Relaxed structures from a DFT study of Ge on As's site at the Ga core of the 90° Shockley partial in GaAs (F-43m)

They can include metastable forms and reference structures, such as a clean host or a free molecule. Learned potentials proposed many of the starting structures, and made any amorphous part.

The defect in the dipole's cell (As287Ga288Ge, net moment 1 μB), relaxed in r2SCAN:
576
Lattice="19.6274 -19.6999 0.0151 21.968 19.6999 -0.0305 0 0 16.0337" pbc="T T T"
As 20.457 -16.827 0.016
Ga 22.746 -15.998 0.009
As 15.688 -13.535 0.014
As 22.638 -13.542 0.009
Ga 18.007 -12.712 0.014
Ga 24.923 -12.696 0.008
As 10.981 -10.268 0.017
As 17.969 -10.25 0.013
As 24.886 -10.249 0.007
Ga 13.309 -9.417 0.006
Ga 20.288 -9.436 0.01
As 20.316 -6.976 0.014
As 27.201 -6.986 0.002
Ga 22.635 -6.156 0.007
Ga 29.505 -6.19 0.013
Ga 8.593 -6.142 0.005
Ga 15.683 -6.131 0.019
As 15.787 -3.668 0.035
As 22.749 -3.696 0.007
As 29.563 -3.736 0
Ga 3.805 -2.887 0.001
Ga 18.151 -2.866 0.025
As 3.474 -0.43 0.048
Ga 1.143 0.414 0.026
Ga 20.8 0.421 0.017
As 35.461 2.82 0.008
As 21.126 2.867 0.009
As 14.357 3.001 -0.003
Ga 23.465 3.701 -0.002
Ga 37.772 3.706 -0.006
Ga 16.639 3.759 0.008
As 30.606 6.09 0.019
As 16.71 6.193 0.008
As 23.578 6.156 -0.001
Ga 32.945 6.943 -0.004
Ga 19.005 6.997 0.001
Ga 25.911 6.963 -0.001
As 12.135 9.431 -0.016
As 19.021 9.443 0.004
As 25.945 9.424 -0.005
Ga 14.433 10.224 0.021
Ga 28.272 10.24 0.003
Ga 21.32 10.261 -0.005
As 21.279 12.714 -0.008
As 28.244 12.705 -0.016
Ga 16.692 13.479 -0.01
Ga 23.581 13.531 -0.015
As 23.472 15.986 -0.023
Ga 18.858 16.802 -0.017
As 18.457 -0.417 0.06
Ga 30.6 3.603 0.062
As 14.406 12.659 0.057
Ga 31.88 -3.008 0.186
Ga 13.829 0.63 0.285
As 32.445 -0.62 0.676
Ga 11.568 0.652 1.288
As 34.72 -0.609 1.757
As 12.165 -3.542 1.915
As 28.768 -0.474 1.92
Ga 24.306 0.421 1.935
As 10.994 2.995 1.864
Ga 13.226 3.88 1.948
As 16.999 -16.82 2.02
Ga 19.302 -15.99 2.018
As 19.179 -13.536 2.014
As 26.072 -13.543 1.997
Ga 14.474 -12.752 2.018
Ga 21.484 -12.719 2.01
As 14.464 -10.267 2.013
As 21.442 -10.264 2.01
As 28.311 -10.26 1.996
Ga 30.616 -9.495 2
Ga 9.816 -9.416 2.022
Ga 16.797 -9.435 2.019
Ga 23.744 -9.44 2.009
As 30.604 -7.073 2.003
As 16.828 -6.964 2.029
As 23.765 -6.987 2.008
As 9.818 -6.929 2.006
Ga 19.166 -6.155 2.02
Ga 26.069 -6.173 2.001
Ga 12.153 -6.037 1.963
As 5.003 -3.709 2.009
As 19.283 -3.693 2.029
As 26.157 -3.718 1.994
Ga 35.107 -3.026 2.007
Ga 7.321 -2.875 2.021
Ga 21.623 -2.864 2.008
Ga 28.463 -2.93 1.998
Ga 14.602 -2.817 2.021
As 21.942 -0.415 1.999
Ga 4.637 0.415 2.035
Ga 39.29 0.426 1.988
As 4.279 2.865 1.996
As 17.69 2.872 2.022
As 24.629 2.866 1.988
Ga 34.163 3.56 2.007
Ga 6.553 3.707 1.959
Ga 20.006 3.698 2.015
Ga 27.01 3.655 1.991
As 27.086 6.125 1.996
As 34.105 6.063 1.995
As 20.119 6.154 2.009
As 13.28 6.284 1.998
Ga 29.438 6.926 2.029
Ga 8.716 7.009 1.956
Ga 15.587 7.013 2.01
Ga 22.431 6.979 2.004
As 15.587 9.442 2.023
As 22.465 9.435 2.002
As 29.459 9.411 2.006
Ga 17.877 10.259 2.01
Ga 24.781 10.251 1.998
As 17.833 12.703 2.01
As 24.75 12.711 1.992
Ga 20.12 13.529 1.998
Ga 27.066 13.531 1.99
As 20.01 15.981 1.991
Ga 22.292 16.814 1.982
As 21.988 19.273 1.988
Ga 32.891 -6.295 2.105
As 7.006 -0.415 2.07
Ga 17.388 0.422 2.094
As 31.709 2.763 2.117
As 32.854 -3.869 2.213
As 15.039 -0.382 2.151
Ga 31.026 0.382 2.391
Ge 10.944 -0.315 3.559
Ga 10.957 -2.744 3.937
As 38.085 -0.429 3.929
Ga 27.641 0.391 3.895
Ga 35.69 0.403 3.926
Ga 9.924 3.807 3.907
As 20.467 -16.828 4.018
Ga 22.758 -16.001 4.011
As 22.633 -13.551 4.012
As 15.68 -13.548 4.018
Ga 18.002 -12.723 4.016
Ga 24.925 -12.735 4.002
As 10.979 -10.278 4.024
As 17.969 -10.262 4.017
As 24.871 -10.287 4.008
Ga 27.161 -9.477 4.001
Ga 13.298 -9.398 4.007
Ga 20.288 -9.446 4.013
As 20.319 -6.988 4.015
As 27.153 -7.046 4.005
As 13.31 -6.905 3.986
Ga 29.462 -6.33 4.007
Ga 22.633 -6.161 4.009
Ga 8.626 -6.11 4.015
Ga 15.664 -6.113 4.031
As 29.451 -3.919 3.987
As 36.226 -3.75 4.043
As 22.744 -3.704 4.005
As 8.599 -3.639 4.006
As 15.746 -3.642 4.045
Ga 3.796 -2.896 4.012
Ga 18.131 -2.855 4.03
Ga 25.06 -2.879 3.993
As 3.485 -0.438 4.004
As 25.332 -0.427 3.971
Ga 1.154 0.416 4.002
Ga 20.835 0.419 4.031
Ga 8.302 0.492 3.968
As 28.147 2.817 4.017
As 7.696 2.898 3.972
As 21.14 2.867 4.011
As 35.423 2.85 4
As 14.256 2.969 3.979
Ga 16.59 3.715 4.02
Ga 23.479 3.693 3.998
Ga 37.761 3.692 3.983
As 9.871 6.235 3.959
As 16.68 6.167 4.021
As 23.587 6.152 4.002
Ga 32.943 6.928 4.008
Ga 12.151 7.047 4.007
Ga 18.985 6.977 4.013
Ga 25.92 6.963 3.999
As 19.011 9.429 4.013
As 25.955 9.429 3.998
As 12.133 9.466 4.01
Ga 14.446 10.214 4.037
Ga 21.312 10.254 4.007
Ga 28.283 10.253 4.005
As 21.273 12.709 4.004
As 28.269 12.725 3.992
Ga 16.687 13.503 4.022
Ga 23.575 13.526 3.996
As 23.465 15.981 3.987
Ga 18.849 16.82 3.988
As 18.47 -0.408 4.097
Ga 13.878 0.547 4.109
Ga 30.573 3.604 4.114
As 30.595 6.088 4.061
As 14.422 12.636 4.073
Ga 31.665 -3.044 4.21
As 31.138 -0.64 4.683
As 28.849 -0.634 5.749
Ga 10.996 0.662 5.761
As 7.01 -0.395 5.927
As 16.974 -16.826 6.021
Ga 19.287 -16.002 6.017
As 19.168 -13.546 6.021
As 26.076 -13.538 6.004
Ga 14.509 -12.711 6.023
Ga 21.475 -12.73 6.016
As 21.431 -10.274 6.019
As 28.313 -10.257 6.005
As 14.482 -10.241 6.008
Ga 23.733 -9.453 6.008
Ga 30.611 -9.47 6.032
Ga 9.816 -9.424 6.032
Ga 16.811 -9.428 6.019
As 16.843 -6.966 6.016
As 23.747 -7.002 6.014
As 30.597 -7.047 6.036
As 9.816 -6.937 6.023
Ga 19.177 -6.157 6.018
Ga 26.05 -6.205 6.009
Ga 12.153 -6.064 6.002
As 26.109 -3.76 6.005
As 5.012 -3.706 6.013
As 19.297 -3.7 6.015
As 12.168 -3.572 5.964
Ga 28.41 -3.035 5.974
Ga 7.327 -2.858 5.994
Ga 21.635 -2.87 6.012
Ga 35.058 -2.916 6.031
As 34.751 -0.46 5.975
As 21.959 -0.422 6.019
Ga 4.647 0.413 5.963
Ga 24.285 0.43 5.995
Ga 39.251 0.416 5.951
As 4.29 2.865 5.988
As 17.681 2.876 6.028
As 24.614 2.873 6.008
As 10.995 3.058 5.977
Ga 6.561 3.713 5.986
Ga 20.009 3.692 6.013
Ga 26.977 3.683 5.997
Ga 34.239 3.676 6.043
Ga 13.29 3.828 6.028
As 27.076 6.144 6.01
As 34.157 6.141 6.012
As 13.28 6.248 6.014
As 20.121 6.152 6.015
Ga 8.722 7.009 5.971
Ga 15.584 7.007 6.033
Ga 22.436 6.975 6.007
Ga 29.423 6.951 6.045
As 15.585 9.439 6.044
As 22.47 9.434 6.008
As 29.453 9.427 6.018
Ga 24.787 10.25 6.004
Ga 17.878 10.254 6.018
As 17.838 12.696 6.019
As 24.756 12.711 5.998
Ga 20.12 13.541 6.005
Ga 27.073 13.532 5.995
As 20.011 15.996 5.996
Ga 22.295 16.825 5.989
As 21.992 19.283 5.962
Ga 32.893 -6.276 6.084
As 32.849 -3.853 6.149
Ga 14.573 -2.784 6.051
Ga 17.26 0.437 6.076
As 31.902 2.828 6.123
As 14.809 -0.313 6.213
Ga 32.468 0.431 6.405
As 10.268 -0.421 7.803
Ga 10.85 -2.844 7.931
As 25.482 -0.426 7.937
Ga 27.884 0.404 7.883
As 20.463 -16.831 8.014
Ga 22.755 -16.008 8.008
As 22.638 -13.551 8.014
As 15.684 -13.539 8.03
Ga 18.003 -12.715 8.028
Ga 24.92 -12.704 7.999
As 10.982 -10.273 8.04
As 17.967 -10.253 8.027
As 24.879 -10.258 8.01
Ga 13.311 -9.424 8.016
Ga 20.286 -9.438 8.024
Ga 27.174 -9.444 8.007
As 20.315 -6.978 8.027
As 27.179 -7.004 8.016
As 13.341 -6.947 7.988
Ga 22.633 -6.158 8.021
Ga 29.479 -6.218 8.034
Ga 8.601 -6.139 8.029
Ga 15.686 -6.136 8.018
As 29.512 -3.78 8.016
As 36.211 -3.754 8.023
As 8.52 -3.677 8.025
As 15.797 -3.672 8.005
As 22.747 -3.697 8.02
Ga 3.829 -2.87 8.022
Ga 18.163 -2.867 8.018
Ga 25.068 -2.867 8.008
As 3.567 -0.408 8.008
As 18.489 -0.419 8.015
As 38.211 -0.431 7.98
Ga 1.188 0.415 7.993
Ga 7.957 0.427 8.016
Ga 20.824 0.422 7.999
Ga 35.88 0.355 7.992
As 28.185 2.844 7.977
As 35.451 2.814 8.025
As 7.66 2.89 8
As 21.135 2.869 8.018
As 14.38 3.027 8.042
Ga 23.471 3.702 8.011
Ga 37.758 3.699 8.009
Ga 9.886 3.819 8.008
Ga 16.66 3.776 8.043
As 30.605 6.089 8.042
As 9.852 6.242 7.985
As 16.722 6.208 8.036
As 23.583 6.158 8.016
Ga 32.946 6.936 8.022
Ga 12.148 7.023 8.021
Ga 19.016 7.009 8.023
Ga 25.916 6.966 8.016
As 12.136 9.444 8.014
As 25.949 9.428 8.014
As 19.029 9.454 8.023
Ga 14.435 10.238 8.049
Ga 28.277 10.245 8.023
Ga 21.328 10.273 8.013
As 21.288 12.727 8.008
As 28.251 12.713 8.008
Ga 16.68 13.506 8.016
Ga 23.591 13.546 8.003
As 23.49 16.003 7.991
Ga 18.842 16.811 8
Ga 30.597 3.602 8.089
As 14.4 12.671 8.083
Ga 31.8 -3.004 8.179
Ga 13.884 0.652 8.356
As 32.285 -0.655 8.578
Ga 11.682 0.635 9.459
As 12.249 -3.591 9.893
As 34.686 -0.516 9.921
Ga 24.306 0.42 9.949
As 16.999 -16.822 10.028
Ga 19.301 -15.993 10.023
As 19.181 -13.537 10.026
As 26.056 -13.503 10.001
Ga 14.475 -12.754 10.037
Ga 21.485 -12.721 10.019
As 14.466 -10.268 10.028
As 21.439 -10.265 10.024
As 28.307 -10.237 10.012
Ga 30.617 -9.48 10.027
Ga 9.819 -9.408 10.045
Ga 16.798 -9.433 10.033
Ga 23.741 -9.444 10.019
As 30.606 -7.06 10.024
As 16.828 -6.96 10.038
As 23.758 -6.99 10.024
As 9.83 -6.915 10.03
Ga 19.166 -6.152 10.032
Ga 26.06 -6.175 10.018
Ga 12.179 -6.074 9.971
As 5.037 -3.678 10.036
As 19.282 -3.689 10.037
As 26.143 -3.721 10.017
Ga 21.624 -2.862 10.021
Ga 28.448 -2.935 10.018
Ga 35.106 -2.914 10.038
Ga 14.683 -2.814 10.011
As 28.737 -0.479 9.965
As 21.941 -0.412 10.005
Ga 4.683 0.418 10.046
Ga 39.318 0.423 9.978
As 4.254 2.864 10.007
As 17.726 2.876 10.039
As 24.632 2.866 10.005
As 10.989 2.956 9.967
Ga 34.179 3.544 10.038
Ga 20.028 3.705 10.031
Ga 27.011 3.656 10.009
Ga 6.498 3.759 9.977
Ga 13.23 3.851 10.015
As 27.09 6.128 10.014
As 34.109 6.053 10.018
As 20.134 6.16 10.026
As 13.282 6.265 10.036
Ga 8.704 7.038 9.98
Ga 15.586 7.011 10.039
Ga 22.443 6.989 10.021
As 15.586 9.443 10.045
As 22.476 9.446 10.018
As 29.464 9.417 10.027
Ga 17.876 10.263 10.027
Ga 24.792 10.267 10.016
As 17.834 12.708 10.022
As 24.766 12.729 10.01
Ga 20.121 13.536 10.012
Ga 27.084 13.56 10.014
As 20.014 15.985 9.998
Ga 22.295 16.818 9.99
As 22.021 19.278 9.959
Ga 32.887 -6.248 10.123
Ga 7.357 -2.806 10.063
As 15.219 -0.403 10.107
Ga 17.501 0.419 10.067
As 31.719 2.743 10.132
Ga 29.442 6.927 10.052
As 32.857 -3.822 10.203
As 7.069 -0.344 10.152
Ga 31.015 0.36 10.372
As 11.793 -0.384 11.713
Ga 11.184 -2.773 11.944
Ga 27.616 0.396 11.925
Ga 35.849 0.401 11.895
As 20.45 -16.828 12.031
Ga 22.737 -15.998 12.028
As 15.693 -13.539 12.035
As 22.625 -13.547 12.027
Ga 18.011 -12.715 12.031
Ga 24.912 -12.72 12.021
As 10.984 -10.278 12.042
As 17.972 -10.253 12.034
As 24.866 -10.275 12.025
Ga 27.155 -9.462 12.018
Ga 13.305 -9.401 12.027
Ga 20.29 -9.44 12.03
As 20.315 -6.98 12.035
As 27.152 -7.033 12.023
As 13.321 -6.911 12.011
Ga 29.462 -6.317 12.024
Ga 22.631 -6.159 12.029
Ga 15.674 -6.113 12.047
Ga 8.673 -6.021 12.037
As 29.459 -3.908 12.005
As 22.737 -3.701 12.028
As 36.243 -3.744 12.034
As 8.7 -3.51 12.035
Ga 3.79 -2.886 12.024
Ga 25.053 -2.879 12.019
Ga 18.148 -2.85 12.048
As 3.465 -0.429 11.992
As 25.31 -0.426 12.001
As 38.212 -0.422 11.981
Ga 1.148 0.417 11.994
As 28.146 2.817 12.036
As 35.455 2.844 12.029
As 14.297 2.878 11.992
As 21.154 2.871 12.03
As 7.584 3.003 11.998
Ga 16.59 3.697 12.033
Ga 23.488 3.699 12.015
Ga 37.774 3.701 12.002
Ga 9.856 3.834 11.971
As 16.687 6.15 12.036
As 23.598 6.161 12.019
As 9.851 6.259 11.971
Ga 32.947 6.927 12.023
Ga 12.142 7.043 12.032
Ga 18.987 6.973 12.028
Ga 25.93 6.979 12.015
As 19.013 9.424 12.025
As 25.971 9.45 12.015
As 12.133 9.465 12.031
Ga 21.312 10.254 12.022
Ga 28.303 10.287 12.022
As 21.274 12.708 12.015
As 28.308 12.772 12.011
Ga 16.691 13.512 12.032
Ga 23.575 13.529 12.01
As 23.462 15.983 11.998
Ga 18.871 16.823 12.005
As 15.768 -3.643 12.065
As 18.506 -0.406 12.116
Ga 14.079 0.403 12.102
Ga 20.855 0.421 12.051
Ga 30.584 3.584 12.127
As 30.602 6.077 12.08
Ga 14.441 10.225 12.053
As 14.423 12.652 12.081
Ga 31.677 -3.032 12.214
Ga 8.097 0.614 12.245
As 31.171 -0.631 12.724
Ga 10.31 0.613 13.332
As 28.863 -0.617 13.764
As 34.843 -0.461 13.933
As 10.95 2.931 13.93
As 16.985 -16.824 14.045
Ga 19.291 -15.995 14.041
As 19.174 -13.538 14.04
As 26.051 -13.504 14.038
Ga 14.516 -12.706 14.039
Ga 21.48 -12.723 14.037
As 21.434 -10.267 14.038
As 14.485 -10.235 14.032
As 28.308 -10.239 14.021
Ga 30.61 -9.459 14.046
Ga 9.818 -9.413 14.042
Ga 16.813 -9.421 14.04
Ga 23.737 -9.449 14.033
As 16.841 -6.957 14.044
As 23.752 -6.997 14.035
As 30.606 -7.034 14.049
As 9.827 -6.921 14.038
Ga 19.175 -6.15 14.042
Ga 26.056 -6.197 14.031
Ga 12.169 -6.066 14.033
As 26.124 -3.752 14.027
As 4.999 -3.714 14.02
As 19.289 -3.692 14.048
As 12.219 -3.577 14.036
Ga 28.427 -3.016 13.99
Ga 21.628 -2.867 14.038
Ga 35.095 -2.923 14.026
Ga 7.302 -2.829 14.008
As 6.753 -0.416 14.018
Ga 4.479 0.409 14.034
Ga 24.266 0.434 14.026
Ga 39.331 0.424 13.98
As 4.241 2.871 14.019
As 17.695 2.868 14.042
As 24.612 2.876 14.03
Ga 13.235 3.731 13.995
Ga 20.014 3.691 14.03
Ga 26.976 3.689 14.013
Ga 34.261 3.682 14.048
Ga 6.499 3.756 14.024
As 20.124 6.15 14.03
As 34.164 6.144 14.028
As 13.263 6.177 14.014
As 27.077 6.15 14.027
Ga 8.705 7.029 13.983
Ga 15.559 6.977 14.037
Ga 22.437 6.974 14.022
As 22.469 9.431 14.023
As 29.458 9.432 14.032
Ga 17.871 10.236 14.029
Ga 24.785 10.248 14.019
As 17.839 12.679 14.024
As 24.75 12.707 14.012
Ga 20.121 13.529 14.021
Ga 27.065 13.531 14.007
As 20.017 15.982 14.011
Ga 22.298 16.819 14.006
As 22.038 19.282 13.991
Ga 32.904 -6.265 14.097
Ga 14.623 -2.784 14.091
As 21.94 -0.417 14.06
Ga 17.309 0.425 14.115
As 31.928 2.813 14.146
Ga 29.426 6.954 14.055
As 15.576 9.417 14.052
As 32.875 -3.835 14.157
As 14.919 -0.332 14.255
Ga 32.594 0.429 14.411
As 10.189 -0.389 15.611
Ga 10.809 -2.778 15.939
Ga 27.878 0.411 15.89
Ga 35.947 0.381 15.916
Ga 9.864 3.803 15.922
Ga 27.184 -9.432 16.03
As 13.337 -6.937 16.027
As 36.232 -3.783 16.02
As 8.505 -3.685 16.021
Ga 25.071 -2.865 16.024
As 25.479 -0.423 15.955
As 38.255 -0.433 15.995
Ga 7.9 0.372 15.994
As 28.186 2.848 15.99
As 7.644 2.858 15.987
As 9.841 6.229 15.975
Ga 12.139 7.006 16.005
